Calculated properties

ZrRh3Zn2 [P-3m1, trigonal], neutral Zn-site vacancy (V_{Zn}) (site 1 of 3), 36-atom cell; PBEsol; density of states within about 0.4 eV of the Fermi level 0.421 states/eV per atom
Hf6In2S [Fm-3m, cubic], Sn dopant on an In site (Sn_{In}), 1 in 8; r2SCAN; lattice constant a 9.176 Å; mean distance from the doped site to its 12 nearest neighbours 3.226 Å; change in volume per atom -0.110 %
InGa3PAs3(11-20) surface [R3m, rhombohedral], 8.1 Å film; HSEsol+SOC; computed smallest direct gap 1.870 eV
ZrAuGe2 [C2/m, monoclinic], neutral Au-on-Ge antisite defect (Au_{Ge}) (next to 4 Au and 4 Zr), 32-atom cell; HSE06; density of states within about 0.4 eV of the Fermi level 0.343 states/eV per atom
Ge6S3SeTe2 [P1, triclinic], neutral Se-on-Te antisite defect (Se_{Te}) (site 1 of 2), 24-atom cell; HSE06; computed widest gap near the Fermi level 0.489 eV; computed gap between filled and empty levels 0.489 eV
V3Cr4 [R3m], (11-20) surface, 8.1 Å film; r2SCAN; work function 4.8 eV
TaCu3Zn2 [P4/mmm, tetragonal], neutral Zn-on-Cu antisite defect (Zn_{Cu}) (13-fold site), 24-atom cell; r2SCAN; density of states within about 0.4 eV of the Fermi level 0.367 states/eV per atom
Zr3W3Al2C4 [P3m1], Ta substituting for Zr (site 2 of 3), 1 in 12; r2SCAN; density of states within about 0.4 eV of the Fermi level 0.396 states/eV per atom
D019 Ti3Sn; HSE06; density of states within about 0.4 eV of the Fermi level 0.772 states/eV per atom
ReTe2(001) surface [Pa-3, cubic], 13.1 Å film; r2SCAN; mean distance to the nearest neighbour 2.640 Å; distance between the film's outermost nuclei 11.42 Å; shortest distance between two atoms 2.611 Å
Ca2Ag5Zn2 [P4/mmm], Au substituting for Zn, 1 in 8; HSE06; substitution energy -0.5 eV
Hf3Zr4TiN8 [Cm, monoclinic], neutral N interstitial (N_{i}), 48-atom cell, from the pure elements; PBEsol; defect formation energy 2.7 eV
La8As3Se5 [R-3m], neutral Se vacancy (site 1 of 3), 32-atom cell; PBEsol; density of states within about 0.4 eV of the Fermi level 0.536 states/eV per atom
CuAu2Te4 [C2/m, monoclinic]; HSE06 (remark: doubtful: it includes the strain energy of another functional's geometry); energy of formation 0.0 eV/atom
SnPtSe4 [C2/m, monoclinic]; MS2; hole mass (harmonic mean over directions) 0.445 m_e
Li4Bi4SeS3 [Cm, monoclinic]; PET-OMAD-S+D3(BJ) (machine-learned potential); volume 22 Å³/atom
Ti2ZnN MAX phase(10-10) surface, 7.8 Å film; HSE06; density of states within about 0.2 eV of the Fermi level 0.588 states/eV per atom
Hf2GeSb [R3m], neutral Ge vacancy, 28-atom cell; r2SCAN; density of states within about 0.4 eV of the Fermi level 0.481 states/eV per atom
CaAuIn2 [Cmcm, orthorhombic], Na dopant on a Ca site (Na_{Ca}), 1 in 8; r2SCAN; lattice constant a 4.571 Å; lattice constant b 10.83 Å; lattice constant c 7.629 Å; mean distance from the doped site to its 13 nearest neighbours 3.377 Å; change in volume per atom -0.128 %
HfGeO4 [I41/amd]; rSCAN; mean electron mass 0.47 m_e
Ta3W2Mo2(010) surface [P-1, triclinic], 17.9 Å film; r2SCAN; density of states within about 0.2 eV of the Fermi level 0.665 states/eV per atom
Y8P3Se4S [R-3m, rhombohedral]; SCAN; density of states within about 0.4 eV of the Fermi level 0.332 states/eV per atom
MnSnSb2O8(010) surface [Cmmm, orthorhombic], 3.4 Å film; HSE06 (remark: not the ground state; doubtful); electron affinity 5.6 eV
Sc2Rh5B2Si [P4/mbm], Ge substituting for Si, 1 in 4; vdW-DF2; density of states within about 0.4 eV of the Fermi level 0.285 states/eV per atom
Rb2PdF3Cl(110) surface [Amm2, orthorhombic], 7.1 Å film; PBEsol; ionization energy 4.9 eV
Ra2SrPo3 [P-3m1], (10-10) surface, 17.4 Å film; TM; computed band gap 0.8 eV
Co5Ni2 [C2/m, monoclinic]; HSE06; net moment 1.6 μB/atom
HfTa5C6 [C2/m], Mn substituting for Ta (site 3 of 3), 1 in 15; PBEsol+DMFT; largest lasting moment of a d shell in the paramagnet 2.472 μB; largest instantaneous moment of a d shell 2.945 μB
Hf2ZrC2N [Cm, monoclinic]; PBEsol; volume 12 Å³/atom
HfWSi2C4 [P3m1], Ga substituting for Si (site 1 of 2), 1 in 8; HSE06; density of states within about 0.4 eV of the Fermi level 0.256 states/eV per atom
BaCaCdPAs [Cmc21, orthorhombic]; r2SCAN; hole mass (harmonic mean over directions) 0.438 m_e
Sr2RuFeO6 [C2/m], neutral Sr vacancy, 40-atom cell; HSE06; computed widest gap near the Fermi level 0.377 eV; computed gap between filled and empty levels 0.000 eV; net spin moment of the cell 30 μB; largest spin moment on one atom 4.108 μB